1. gas-phase ion-pair dissociation e⁻ + FeOF → FeO⁺ + F⁻ + e⁻: ωB97M-V//ωB97X-D3(BJ) (remark: not checked against measurements; a ground state's spin is unsure) thermochemical reaction threshold ΔE(0 K) 10.24 eV
2. polar dissociation of an isolated Co(CO)₂(NO)(NH₃) molecule to Co(CO)₂(NH₃)⁺ and NO⁻ by electron impact: r²SCAN-D4//ωB97X-D3(BJ) (remark: not checked against measurements) thermochemical reaction threshold ΔE(0 K) 8.62 eV
3. ionizing collision of an electron with a free PtOCl molecule producing PtCl + O⁺ + 2e: CCSD(T)//ωB97X-D3(BJ) (remark: not checked against measurements; a large triples correction; a ground state's spin is unsure) thermochemical reaction threshold ΔE(0 K) 17.58 eV
4. the gas-phase dissociative ionization e⁻ + Al(CF3)Cl2 → AlCl2⁺ + CF3 + 2 e⁻: ωB97M-V//ωB97X-D3(BJ) (remark: not checked against measurements) thermochemical reaction threshold ΔE(0 K) 11.12 eV
5. gas-phase DEA reaction CHI₂ + e⁻ → CI₂ + H⁻: ωB97M-V//ωB97X-D3(BJ) (remark: not checked against measurements) thermochemical reaction threshold ΔE(0 K) 3.17 eV
6. gas-phase dissociative ionization e⁻ + RhMeF → RhF + CH3⁺ + 2 e⁻: CCSD(T)//ωB97X-D3(BJ) (remark: not checked against measurements) thermochemical reaction threshold ΔE(0 K) 12.06 eV
7. the gas-phase ion-pair formation e⁻ + Sc(NH2)2 → Sc(NH2)⁺ + NH2⁻ + e⁻: PBE0-D3(BJ)//ωB97X-D3(BJ) (remark: not checked against measurements) thermochemical reaction threshold ΔE(0 K) 9.34 eV
8. the gas-phase dissociative electron attachment e⁻ + InF2Br → InF2⁻ + Br: r²SCAN-D4//ωB97X-D3(BJ) (remark: not checked against measurements) thermochemical reaction threshold ΔE(0 K) 0.06 eV
9. gas-phase dissociative ionization e⁻ + Sn(vinyl) → Sn + C2H3⁺ + 2 e⁻: B2GP-PLYP-D3(BJ)//ωB97X-D3(BJ) (remark: not checked against measurements; an atom's spin-orbit lowering may be too small) thermochemical reaction threshold ΔE(0 K) 11.27 eV
10. the gas-phase dissociative ionization e⁻ + TiFCl2 → TiCl2 + F⁺ + 2 e⁻: ωB97M-V//ωB97X-D3(BJ) (remark: not checked against measurements) thermochemical reaction threshold ΔE(0 K) 23.41 eV
11. gas-phase dissociative ionization e⁻ + GeMe2(vinyl) → GeMe(vinyl)⁺ + CH3 + 2 e⁻: ωB97M-V//ωB97X-D3(BJ) (remark: not checked against measurements) thermochemical reaction threshold ΔE(0 K) 9.78 eV
12. gas-phase dissociative ionization e⁻ + Si(OMe) → Si + OCH3⁺ (rearranged) + 2 e⁻: PBE0-D3(BJ)//ωB97X-D3(BJ) (remark: not checked against measurements) thermochemical reaction threshold ΔE(0 K) 11.74 eV
13. gas-phase DEA reaction HfCl₂I + e⁻ → HfCl₂ + I⁻: CCSD(T)//ωB97X-D3(BJ) (remark: not checked against measurements; spin-contaminated) thermochemical reaction threshold ΔE(0 K) 0.62 eV
14. gas-phase dissociative electron attachment e⁻ + AlMe3(OMe2) → AlMe3⁻ + Me2O: r²SCAN-D4//ωB97X-D3(BJ) (remark: not checked against measurements) thermochemical reaction threshold ΔE(0 K) 0.78 eV
15. the gas-phase dissociative ionization e⁻ + CHF2O → CHF2 + O⁺ + 2 e⁻, parent molecule: difluoromethoxy radical: ωB97M-V//ωB97X-D3(BJ) (remark: not checked against measurements; unsure, as CCSD(T) disagrees) thermochemical reaction threshold ΔE(0 K) 18.12 eV
16. dissociative electron ionisation of isolated Hf(SH)₂ (products: Hf(SH), SH⁺, 2 e⁻): ωB97M-V//ωB97X-D3(BJ) (remark: not checked against measurements) thermochemical reaction threshold ΔE(0 K) 14.47 eV
17. the gas-phase dissociative ionization e⁻ + Ru(CO)4(NMe3) → Ru(CO)3(NMe3)⁺ + CO + 2 e⁻: PBE0-D3(BJ)//ωB97X-D3(BJ) (remark: not checked against measurements) thermochemical reaction threshold ΔE(0 K) 7.87 eV
18. gas-phase ion-pair formation e⁻ + HfCp2(OMe) → HfCp(OMe)⁺ + Cp⁻ + e⁻: B2GP-PLYP-D3(BJ)//ωB97X-D3(BJ) (remark: not checked against measurements) thermochemical reaction threshold ΔE(0 K) 8.52 eV
19. gas-phase dissociative ionization e⁻ + Mo(EtCp)(CO)2(NO) → Mo(EtCp)(CO)(NO) + CO⁺ + 2 e⁻: PBE0-D3(BJ)//ωB97X-D3(BJ) (remark: not checked against measurements) thermochemical reaction threshold ΔE(0 K) 16.30 eV
20. gas-phase dissociative ionization e⁻ + ZrH(NHMe)3 → ZrH(NHMe)2 + NHMe⁺ (rearranged) + 2 e⁻: ωB97M-V//ωB97X-D3(BJ) (remark: not checked against measurements) thermochemical reaction threshold ΔE(0 K) 10.06 eV
21. gas-phase ion-pair dissociation e⁻ + ZnHBr → ZnBr⁺ + H⁻ + e⁻: PBE0-D3(BJ)//ωB97X-D3(BJ) (remark: not checked against measurements) thermochemical reaction threshold ΔE(0 K) 11.32 eV
22. gas-phase dissociative ionization e⁻ + Hf(NMe2)2(OEt) → Hf(NMe2)2 + OEt⁺ (rearranged) + 2 e⁻: ωB97M-V//ωB97X-D3(BJ) (remark: not checked against measurements) thermochemical reaction threshold ΔE(0 K) 11.10 eV
23. ionizing collision of an electron with a free ReOF₃ molecule producing ReOF₂ + F⁺ + 2e: B2GP-PLYP-D3(BJ)//ωB97X-D3(BJ) (remark: not checked against measurements) thermochemical reaction threshold ΔE(0 K) 21.40 eV
24. the gas-phase dissociative electron attachment e⁻ + ReO3Cl → ReO3⁻ + Cl: ωB97M-V//ωB97X-D3(BJ) (remark: not checked against measurements) thermochemical reaction threshold ΔE(0 K) 0.47 eV